gas-phase dissociation Mo(NtBu)(NMe2) → Mo(NMe2) + NtBu / ωB97M-V//ωB97X-D3(BJ) (remark: not checked against measurements) / ΔE_diss(0 K) 4.60 eV
Mg_Ir in IrSi(011) (Si-terminated, site depth 3.5 Å), axes b < a < c / r²SCAN+rVV10 on rescaled rev-vdW-DF2 geometries (remark: the same calculation in rev-vdW-DF2 missed its lab check on pure metals) / Mg_Ir defect formation energy with chemical potentials from solid Mg and solid Ir 0.62 eV
decomposition of adsorbed SiH2N(C(CH3)(NCH(CH3)2))(CH(CH3)2) to adsorbed N,N'-diisopropylacetamidinate and adsorbed SiH2 on the Ni termination of δ-Ni2Si(100) (indexed with b < a < c), iPr-amd: N,N'-diisopropylacetamidinate / rev-vdW-DF2 / TS N···Si distance (bond cleavage) 2.57 Å / abs(ν_imag) at the TS, rigid slab 30 cm^-1 / net adsorbate charge at the transition state from Bader analysis 0.02 e / ZPE correction to E_a,fwd -0.04 eV
amorphous In-Zn oxide (In:Zn = 1:2), O atom (bonded to 2 In and 2 Zn; 3.15 Å from the defect) at an O vacancy (charge 0; the missing O was bonded to 1 In and 3 Zn; nearest metals In at 1.3 Å, Zn at 1.7 Å, Zn at 2.4 Å, Zn at 2.6 Å and Zn at 3.5 Å) / LAK on r²SCAN geometries (remark: such values missed their lab check; a learned potential made the glass) / ¹⁷O QCC (C_Q) 1.64 MHz
the aqueous equilibrium [In(H2O)6]³⁺ + C3H5O3⁻ ⇌ [In(C3H5O3)(H2O)4]²⁺ + 2 H2O, ligand, in any protonation state: L-lactate / PBE0-D3(BJ)/SMD//B3LYP-D4 with 12 explicit outer waters (remark: the same calculation in ωB97M-V/SMD missed its lab check; the method's mean absolute error on like measurements is 2.2 log units) / log K for binding at 25 °C 5.9
ZnBr + H → Zn + HBr (all species adsorbed on Mo(110)) / optB88-vdW//rev-vdW-DF2 (remark: this method puts whole depositions too far uphill) / reaction energy E_rxn, non-interacting separate adsorbates 1.98 eV
gas-phase ligand-exchange intermediate (reactants SiCl4 + AlH3, products SiHCl3 + AlH2Cl), singlet, with both the old and the new bonds / r²SCAN-D4//ωB97X-D3(BJ) (remark: not checked against measurements) / enthalpy relative to the separated reactants at 298 K -4.8 kJ mol⁻¹
Nb6Zn7 (R-3m), r2SCAN structure / r²SCAN + Boltzmann transport with a constant mean free path (remark: this method missed its lab check; the bands' parts of the mean Hall coefficient nearly cancel, so unequal scattering could change even its sign) / effective carrier density derived from the magnitude of the averaged Hall coefficient at 295 K 1.02 ×10²² cm⁻³ / carrier Hall mobility normalised to a mean free path of 1 nm at 295 K 1.93 cm² V⁻¹ s⁻¹
the reaction AlH(N(CH3)3)* → AlH* + N(CH3)3* on Al-terminated θ-CuAl2(001) / rev-vdW-DF2 (remark: this method missed its lab check) / E_TS − E_IS, with the adsorbed reactant as initial state 0.54 eV
InGaZnO4 in the amorphous state, O atom (neighbours Ga at 1.87 Å (which has 4 O), Zn at 2.07 Å (2 O), In at 2.16 Å (5 O), Zn at 2.17 Å (4 O); 3.56 Å from the defect) at an O vacancy holding one H (charge -1; as H on metal; the missing O was bonded to 1 Ga and 2 Zn; nearest metals Zn at 1.9 Å, Ga at 2.0 Å, Zn at 2.1 Å, Ga at 2.6 Å and Zn at 2.9 Å) / HSE06 ΔSCF on r²SCAN geometries (remark: not checked against measurements; a learned potential made the glass; metals trap two of the electrons, and in HSE06 such forms are almost never as stable as charge +1; includes a lasting rearrangement of the glass; without the cell's charged background, about 0.2 eV higher per unit of positive charge) / O 1s binding energy relative to the average for oxygen in the defect-free film 0.44 eV
reaction TaCl2(g) + e⁻ → TaCl⁻(g) + Cl(g) / ωB97M-V//ωB97X-D3(BJ) (remark: not checked against measurements; includes a large, rough spin-orbit shift; a ground state's spin is unsure) / E_th (thermochemical, 0 K) 3.79 eV
amorphous SiO2 surface bearing 4.1 OH groups per nm², reaction O-H* + Ru(PhEt)(Et-chd) → O-Ru(PhEt)(Et-chd·H)* (Ru(PhEt)(Et-chd) = (1-ethyl-1,4-cyclohexadiene)(ethylbenzene)ruthenium) at a full inhibitor layer of bis(dimethylamino)dimethylsilane (bound by SiMe2(NMe2)2 + H* → SiC4H12N* + C2H7N; 2.1 per nm²), less one molecule per cell,, 1.45 nm² cell, gas at 10 Pa / transition-state theory on rev-vdW-DF2//r²SCAN+rVV10 (remark: not checked against measurements; a spectator ligand has slipped on or left its metal; one patch of a glass that a learned potential made; the product can fall back, so it assumes a further step that takes 1 s; the reference layer relaxed to a lower form; the slab has a lower form; with estimated vibrations) / log10 of the net rate per site in s⁻¹ at 150 °C, ignoring competing reactions -19.5 / log10 of the net rate per site in s⁻¹ at 250 °C, ignoring competing reactions -18.9 / log10 of the net rate per site in s⁻¹ at 350 °C, ignoring competing reactions -18.5
AlN(10-10), with one NH2 on each top Al and one H on each top N, after adsorbing 1.1 HF per nm², 0.93 nm² cell / r²SCAN+rVV10 (remark: from a provisional projection) / mean H-N ICOHP for added hydrogen bonded to 1 N -8.79 eV / average covalent bond order ICOBI between H and N for newly added H bonded to 1 N 0.90
single missing O atom in a stack of amorphous HfO2 between two Ru(0001) electrodes, 3.3 Å from the electrode's outer plane at interface 2, in the amorphous HfO2, at a site bonded to 3 Hf, 10.5×10¹³ per cm² / DFT-PBEsol (remark: one site in one model) / Bader electrons gained by the electrode from the defect 0.85
crystalline Si3Ge (P-4m2) with 2.5×10²⁰ cm⁻³ of Al impurities at 0.694% Si-site occupancy, ordered alloy, periodic array of neutral dopants, site beside 2 Si and 2 Ge, at the undoped r2SCAN lattice, site symmetry mm2, no spin-orbit coupling / LAK on r²SCAN geometries (remark: not checked against measurements; another form is close in energy, and other methods may prefer it) / hole–dopant scattering potential (rms matrix element × cell volume) for states 0.40 Å⁻¹ apart and 0.08 eV from the band edge 220 eV Å³
gas-phase dissociative electron attachment e⁻ + SnMeBr → SnBr + CH3⁻ / r²SCAN-D4//ωB97X-D3(BJ) (remark: not checked against measurements) / E_th (thermochemical, 0 K) 2.27 eV